Calculated properties

## chalcopyrite ZnSiN₂, at 5 GPa
HSE06 hybrid DFT results
calculated minimum direct energy gap: 4.832 eV

## Cu₂ScInS₃Te (P1)
r²SCAN+SOC results
remark: doubtful: the cell and its end members may not have kept one structure
mixing enthalpy with respect to C2 Cu₂In₂S₃Te and C2 Cu₂Sc₂S₃Te: 33.46 meV atom⁻¹

## Ti₆P (P3̄1m)
PET-OMAD-S (machine-learned potential) results
arithmetic mean of the Voigt and Reuss shear moduli: 41.95 GPa
VRH Young's modulus: 111.4 GPa
elastic tensor component C11: 185.5 GPa
elastic tensor component C12: 71.39 GPa
elastic tensor component C13: 67.66 GPa
elastic tensor component C33: 185.4 GPa

## In6As5Sb (P3m1)
TASK results
calculated bandgap: 0.00 eV

## Ru₂Pt₃ (R3̄m)
PBEsol+DMFT results
largest persistent d-electron local moment in the paramagnet: 0.122 μB
instantaneous d-shell moment (maximum over sites): 1.607 μB
quasiparticle mass renormalization: 1.089

## NbTiN (P31m)
r2SCAN meta-GGA results
volumetric mass density: 6.694 g/cm3
average nearest-neighbour interatomic distance: 2.110 Å
length of lattice vector a: 5.238 Å
unit cell dimension c: 4.847 Å
average nearest-neighbor distance at the 3-coordinate Ti site: 2.081 Å

## Na2InAlSe4 (I-4)
PET-OMAD-S (machine-learned potential) results
formation energy: -0.88 eV per atom

## Ca₂CdNi₂ (Immm)
vdW-DF-cx results
formation energy: -0.22 eV per atom

## ScAgZn₂ (Fm3̄m)
HSE06 hybrid DFT results
frequency of the lowest Γ-point optical mode (negative values denote imaginary frequencies): 124.7 cm^-1

## BaAgO₄ (P1̄)
HSE06 hybrid DFT results
formation energy: -0.79 eV per atom

## CsGaTe₂ (C2)
B3PW91 results
calculated minimum direct energy gap: 2.852 eV

## ZrFeIrIn (F4̄3m)
PET-OMat-S (machine-learned potential) results
remark: without LO-TO splitting
ω_max(Γ): 194 cm^-1

## MgCd₄O₅ (I4̄), -2.25% uniaxial strain along [001], other dimensions held
HSE06 hybrid DFT results
remark: without LO-TO splitting
ω_max(Γ): 530 cm^-1

## 4H-ZnS (P6₃mc), +0.5% uniaxial strain along [0001]
vdW-DF results
strain energy per atom: 0.207 meV atom⁻¹
applied uniaxial stress (σ > 0 for tension): 0.626 GPa

## Al₂TeS₄ (C2/m)
RS-DDH+SOC results
calculated bandgap: 2.68 eV

## Ti₂InC MAX phase, -2.25% uniaxial strain along [0001], other dimensions held
GGA-PBEsol results
remark: without LO-TO splitting
ω_max(Γ): 659 cm^-1